Q: What does r2SCAN+D3(BJ) give for CBr3F3Si (space group C2/m) (remark: doubtful)?
A: The hole effective mass (harmonic mean over directions) is 2.082 m_e.

Q: What does rVV10 give for C10H6Se2 (space group P-1)?
A: The hole effective mass (harmonic mean over directions) is 1.882 m_e.

Q: What does r2SCAN+rVV10 give for trigonal ZrHfSnSe<sub>6</sub> (space group P3m1, No. 156)?
A: The hole effective mass (harmonic mean over directions) is 0.301 m_e.

Task: estimate the DFT-PBEsol result for hexagonal CsPuCO<sub>5</sub> (space group P6<sub>3</sub>/mmc, No. 194).
Answer: hole effective mass (harmonic mean over directions) 9.263 m_e, Hill shear modulus 21.69 GPa, Hill-averaged Young's modulus 53.25 GPa, elastic stiffness constant C<sub>11</sub> 107.1 GPa, elastic stiffness constant C<sub>12</sub> 40.91 GPa and elastic stiffness constant C<sub>13</sub> 15.26 GPa

Task: estimate the DFT-PBEsol result for rhombohedral K<sub>4</sub>MgAsP (space group R3m, No. 160).
Answer: hole effective mass (harmonic mean over directions) 2.105 m_e

Q: What does DFT (LDA) give for C12H14N2O2Se4 (space group P21/c) (remark: doubtful)?
A: The hole effective mass (harmonic mean over directions) is 3.797 m_e.

Q: What does r2SCAN+D3(BJ) give for monoclinic Hf<sub>2</sub>TeOH<sub>2</sub>Br<sub>2</sub> (space group Pm, No. 6) (remark: doubtful)?
A: The hole effective mass (harmonic mean over directions) is 0.914 m_e.

Q: What does DFT-r2SCAN give for monoclinic zinc tantalate (space group C2, No. 5) (-1.2% biaxial strain parallel to (001)) (remark: doubtful)?
A: The hole effective mass (harmonic mean over directions) is 2.080 m_e.